DFT results

| crystal | space group | system | functional | remark | result | expt. |
|---|---|---|---|---|---|---|
| Sn₃GeS₄Se₄ | - | 2D slab | r²SCAN+D3(BJ) | - | calculated largest gap near EF 0.829 eV; calculated electronic gap between occupied and empty levels 0.829 eV | - |
| tetragonal Cs₂CaCl₂I₂ | I4/mmm, no. 139 | (100)-oriented surface, film 13.5 angstroms in thickness | r2SCAN | - | surface energy per unit area 0.21 J m-2 | - |
| orthorhombic Zn₃V₂O₈ | Cmce, no. 64 | Hg_Zn center (site 2 of 2), 1/6 substitution | TM | doubtful: it includes the strain energy of another functional's geometry | substitution energy E_sub 2.94 eV | - |
| orthorhombic Au₆Ag₅Cu | Immm, no. 71 | - | r2SCAN | - | unit-cell parameter a 4.070 Å; lattice parameter b 8.145 Å; cell length c 12.26 Å | - |
| rhombohedral ThNF | R-3m, no. 166 | - | PET-MAD-S 1.6 (machine-learned potential) | - | atomic volume 15.9 Å3/atom | - |
| γ-GaSe | R3m, no. 160 | Ag_Ga center (site 1 of 2), 1/14 substitution | r²SCAN+D3(BJ) | - | unit-cell parameter a 3.803 Å; cell length c 23.54 Å; doped-site bond distance d_avg, averaged over the 4 nearest neighbours 2.553 Å; volumetric strain based on volume per atom 0.187 % | - |
| orthorhombic La₂Rh₂Ga | Cmce, no. 64 | - | vdW-DF2 | - | calculated bandgap energy 0.00 eV | - |
| tetragonal Sr₂AgCuO₄ | P4/mmm, no. 123 | - | SevenNet-0 (machine-learned potential) | - | ΔEf -1.64 eV atom⁻¹ | - |
| Y3RhGa3Si2 | P-62m | (10-10) surface, 17.7 Å film | r²SCAN-L | doubtful: it includes the strain energy of another functional's geometry | surface energy per unit area 1.15 J m-2 | - |
| tetragonal Cu₂CdSiS₄ | I-42m, no. 121 | (100)-oriented surface, film 5.4 angstroms in thickness | PBEsol | - | E_vac − E_VBM 5.59 eV | - |
| Ni2Ge | P63/mmc | Bi substituting for Ge, 1 in 12 | MACE-MPA-0 (machine-learned potential) | - | substitution energy E_sub 1.99 eV | - |
| trigonal Co₃PtNi₂ | P3m1, no. 156 | - | PBEsol | - | elastic stiffness constant C13 126.9 GPa; elastic stiffness constant C33 433.3 GPa; elastic stiffness constant C44 97.85 GPa; maximum atom-resolved spin moment 1.815 Bohr magnetons; Poisson's ratio (Voigt–Reuss–Hill average) 0.286; polycrystalline P-wave velocity 5.802 km s⁻¹ | - |
| orthorhombic Y₃AsS₂ | Immm, no. 71 | (100)-oriented surface, film 7.9 angstroms in thickness | HSEsol | - | vacuum work function 2.87 eV | - |
| rhombohedral TeSe₂ | R-3m, no. 166 | 2D slab, 5 layers thick | HSE06+D3 | - | electron affinity 5.20 eV | - |
| monoclinic Zn₃S₂Te | Cc, no. 9 | As_S center (site 1 of 2), 1/12 substitution | r²SCAN+rVV10 | doubtful: the moment doesn't fit the electron count, so bands are partly filled on this k-mesh | net spin magnetization integrated over the cell 0.889 Bohr magnetons; maximum atom-resolved spin moment 0.182 Bohr magnetons | - |
| hcp Ni | P6₃/mmc, no. 194 | (10-11)-oriented surface, film 3.7 angstroms in thickness | PBEsol | - | vacuum work function 5.08 eV | Ni (fcc, Fm-3m): work function 5.15 eV |
| trigonal Cs₂FeF₆ | P-3m1, no. 164 | (11-20)-oriented surface, film 6.1 angstroms in thickness | PBEsol | - | maximum atom-resolved spin moment 3.062 Bohr magnetons | - |
| tetragonal Co₂ZrSi₂ | I4/mmm, no. 139 | Cd_Zr center, 1/5 substitution | AM05 | - | N(E) within ~0.4 eV of EF 0.571 states/eV per atom | - |
| Y3Sc3RhPb2 | P-62m | - | LDA | doubtful: the average over energy may be far from the value at the Fermi level itself, and can even change the other way | N(E) within ~0.4 eV of EF 1.183 states/eV per atom | - |
| monoclinic WTi₂VC₄ | C2/m, no. 12 | - | HSEsol | - | N(E) within ~0.2 eV of EF 0.306 states/eV per atom | - |
| trigonal Ti₅Cu₃Al₂ | P3m1, no. 156 | neutral V_Ti center (site 2 of 5), 40-atom supercell, elemental reference states | PBEsol | - | E_form 1.89 eV | - |
| monoclinic Cs₂SrPb₂Se₄ | C2/m, no. 12 | (100)-oriented surface, film 8.3 angstroms in thickness | HSE06 | - | surface energy per unit area 0.11 J m-2 | - |
| tetragonal Ti₂Ag | I4/mmm, no. 139 | Ir_Ti center, 1/18 substitution | HSE06 | doubtful: this method may have relaxed the cell to another structure than the given one | substitution energy E_sub -0.33 eV | - |
| monoclinic SrMgCu₂Ga₂ | C2/m, no. 12 | In_Mg center, 1/4 substitution | HSE06 | - | N(E) within ~0.4 eV of EF 0.323 states/eV per atom | - |